compound & symmetry & theory & shear elastic modulus [GPa] & tensile modulus [GPa] \\
\hline
HfNiAl & P-62m & r2SCAN & 84 & 215 \\